{"compound": "hydroxylated (111) surface of MgO with a bridging OH coverage of 13.1 nm⁻²", "system": "C atom (in C2F3O2; bonded to 2 O and C) of the adsorbed product of the step OH* + CF3COOH → O2CCF3* + H2O, coverage 1.09 per nm²", "method": "r2SCAN ΔSCF on r2SCAN+rVV10 geometries", "remark": "its lab check passed, but had no case like this; the product may have lower forms; less sure, as electrons probably drifted into a level that the hole pulls down", "binding energy Eb of the carbon 1s level with respect to the vacuum level of the surface without adsorbates (calibrated to one measured line) [eV]": 291.92}
{"compound": "gas-phase reaction [Ca(acac)2]2 → 2 Ca(acac)2", "system": "acac: acetylacetonato", "method": "a collision-limit estimate on ωB97M(2)//PBE0-D3(BJ)", "remark": "not checked against measurements", "upper-bound log10 k(p→∞) at 200 °C, with k in s⁻¹": -0.4, "upper-bound log10 k(p→∞) at 300 °C, with k in s⁻¹": 3.0, "upper-bound log10 k(p→∞) at 400 °C, with k in s⁻¹": 5.4}
{"compound": "transfer of SiH from adsorbed cyclo[CH(SiH)CHCHCHCH] to the Si-terminated TiSi(210) surface (axes b < c < a) to leave adsorbed cyclopentadienyl", "method": "rev-vdW-DF2", "remark": "not checked against measurements", "reaction energy with each species adsorbed separately [eV]": -0.37}
{"compound": "HfZrO4", "space_group": "No. 65", "system": "N dopant on an O site, on the 4g site with 1 Hf + 2 Zr neighbours at a mean 2.10 Å", "method": "r2SCAN with HSE06 band edges", "remark": "the host's gap may be too narrow; this method missed its lab check", "acceptor level (0/1−) above Ev [eV]": 1.80, "acceptor level (0/1−) below Ec [eV]": 3.50}
{"compound": "bare Cu(111) surface relative to amorphous SiO2 with 4.1 OH nm⁻²", "system": "initial uptake of bis(cyclopentadienyl)cobalt after the inhibitor aniline (100 Pa; a layer with a one-molecule gap in each cell wherever it stays), precursor at 10 Pa", "method": "transition-state theory on rev-vdW-DF2//r2SCAN+rVV10 (no better than guessing on published processes)", "remark": "this method missed its lab check on sticking probabilities; first steps on ideal surfaces, not a film's selectivity; one patch of a glass that a learned potential made; the slab has a lower form; this approach missed its lab check on selectivity; uptake on Cu(111) is rough", "log10 of the Cu(111)/SiO2 uptake rate ratio at 150 °C": 6.7, "log10 of the Cu(111)/SiO2 uptake rate ratio at 250 °C": 4.2, "log10 of the Cu(111)/SiO2 uptake rate ratio at 350 °C": 2.6}
{"compound": "CH2CHC* → CHCHC* + H* on Ru(10-15)", "method": "r2SCAN+rVV10//rev-vdW-DF2", "remark": "not checked against measurements", "reaction energy with each species adsorbed separately [eV]": -0.30}
{"compound": "hydroxylated monoclinic HfO2(-111), with 2.3 terminal OH and 2.3 bridging OH per nm²", "system": "Hf atom (in C2H6HfO2; bonded to 2 O, and to 3 O of the surface) of the adsorbed product of the step O-H* + O-Hf(OMe)3* → (O)2Hf(OMe)2* + MeOH (earlier: Hf(OMe)4 monomer binds at O-H and loses OMe as MeOH), coverage 0.76 per nm²", "method": "r2SCAN ΔSCF on r2SCAN+rVV10 geometries", "remark": "not checked against measurements; the product may have lower forms; less sure for a transition metal in a compound", "core-level Hf 4f7/2 binding-energy shift (relative to Hf bonded to 4 O in gaseous Hf(OMe)4) [eV]": -0.44, "initial-state part of the Hf 4f7/2 shift (relative to Hf bonded to 4 O in gaseous Hf(OMe)4) [eV]": 0.83, "final-state (screening) part of the Hf 4f7/2 shift (relative to Hf bonded to 4 O in gaseous Hf(OMe)4) [eV]": -1.27}
{"compound": "clean (111) surface of copper", "system": "RuO4 adsorbed on a full inhibitor layer of hexanethiol (bound by HexSH → C6H13S* + ½ H2; 6.1 per nm²), 1.48 nm² cell", "method": "rev-vdW-DF2//r2SCAN+rVV10", "remark": "not checked against measurements; the adsorbed precursor has a lower state, perhaps behind a barrier", "molecular adsorption energy (negative if bound) [eV]": -0.67}
{"compound": "amorphous InGaO_x (In/Ga = 3/1)", "system": "In atom (with a share of the trapped electrons; neighbours O at 2.11, 2.15, 2.16, 2.25 and 2.35 Å; nearest metal In at 2.72 Å; 3.14 Å from the defect) at interstitial H (charge -1; as a hydroxyl; nearest metals In at 2.6 Å, In at 2.6 Å, In at 2.6 Å, In at 2.8 Å and In at 3.1 Å)", "method": "LAK ΔSCF on r2SCAN geometries", "remark": "not checked against measurements; a learned potential made the glass; it may ionize in a larger cell; metals trap two of the electrons, and in HSE06 such forms are almost never as stable as charge +1; includes a lasting rearrangement of the glass; without the cell's charged background, about 0.2 eV higher per unit of positive charge", "In 3d core-level shift (CLS) from the mean In binding energy in the pristine film [eV]": -1.01}
{"compound": "the gas-phase dissociative ionization e⁻ + TiCpBr3 → TiCpBr2⁺ + Br + 2 e⁻", "method": "ωB97M-V//ωB97X-D3(BJ)", "remark": "not checked against measurements", "minimum energy thermochemically required for the reaction at 0 K [eV]": 10.48}
{"compound": "amorphous Al2O3 with 7.2 OH per 100 Å² of surface", "system": "reaction OH* + PhPO3H2 → C6H6O3P* + H2O (PhPO3H2 = phenylphosphonic acid), 1.11 nm² cell, gas at 10 Pa", "method": "transition-state theory on ωB97M-V//r2SCAN+rVV10", "remark": "not checked against measurements; one patch of a glass that a learned potential made; the slab has a lower form; with estimated vibrations", "Arrhenius desorption energy E_des of the gaseous product, T = 250 °C [eV]": 0.96, "common logarithm of k_des in s⁻¹ for the volatile product at 250 °C": 7.2}
{"compound": "fluorite-type CoSi2", "space_group": "No. 225", "system": "Mn dopant on a Co site", "method": "DFT (PBEsol)", "remark": "not checked against measurements", "relaxation volume [Å^3]": 3.2, "site-projected magnetic moment at the solute, μ_solute [Bohr magnetons]": 1.2, "defect-induced magnetic moment change ΔM [Bohr magnetons]": 1.7, "biaxial strain coefficient of the formation energy, (001) plane, tensile strain positive [meV/%]": -30, "strain coefficient of the formation energy for uniaxial stress along [100], tension positive [meV/%]": -9}
{"compound": "low quartz (SiO2)", "system": "Tc dopant on a Si site, charge +2, spin 1/2, about C2 symmetry, nucleus: Tc with 4 O at 1.74 to 1.75 Å, part of the defect and with the most spin", "method": "PBEsol on HSE06 geometries", "N↑ − N↓ in the atom's Voronoi cell [electrons]": 0.611}
{"compound": "Br-terminated Si(001)-(2×1) except at the reaction site", "system": "reaction Si2H6(g) → SiH3* + SiH3* (dissociative adsorption) at the two atoms of one dimer (bare Si and bare Si), 2.36 nm² cell", "method": "transition-state theory on rev-vdW-DF2//r2SCAN+rVV10", "remark": "r2SCAN+rVV10 missed its lab check on barriers", "log10 of the reaction rate per free site in s⁻¹ from the gas at 1 Torr and 400 °C": -0.6, "log10 of the reaction rate per free site in s⁻¹ from the gas at 1 Torr and 600 °C": -0.2, "log10 of the reaction rate per free site in s⁻¹ from the gas at 1 Torr and 800 °C": 0.2, "log10 of the reaction rate per free site in s⁻¹ from the gas at 1 Torr and 1000 °C": 0.4, "log10 k_ads→TS (k in s⁻¹) at 400 °C": 6.8, "log10 k_ads→TS (k in s⁻¹) at 600 °C": 8.0}
{"compound": "WO(C2H5)Cl3* dissociation into WOCl3* and C2H5* on W(110)", "method": "RPBE//rev-vdW-DF2", "remark": "this method puts whole depositions too far uphill", "reaction energy with each species adsorbed separately [eV]": -1.28}
{"compound": "4H-SiC", "space_group": "No. 186", "system": "interstitial Co, 4H polytype, charge 0, spin 1/2, about Cs symmetry, nucleus: Si with 4 C at 1.87 to 1.99 Å and 1 Co at 2.22 Å, 2.22 Å from the atom with the most spin, mean of 2 alike", "method": "hybrid DFT (HSE06)", "remark": "this charge is never the stable one; the isotropic part lacks core polarization", "smallest-magnitude principal value of the ²⁹Si hyperfine tensor [MHz]": -4.20, "middle principal silicon-29 HFC value by magnitude [MHz]": 8.74, "²⁹Si HF tensor principal value Aii (largest in magnitude) [MHz]": 9.36}